Calculated properties

With r²SCAN, we obtain for an O atom (bonded to 3 In and 1 Zn; 3.98 Å from the defect) at interstitial H (charge +1; as a hydroxyl; nearest metals In at 2.6 Å, In at 2.7 Å, Ga at 3.0 Å, Ga at 3.0 Å and Zn at 3.4 Å) in amorphous InGaZnO4 (remark: such values missed their lab check; a learned potential made the glass) a nuclear quadrupole coupling constant C_Q of ¹⁷O of -2.28 MHz and a quadrupolar asymmetry of 0.46.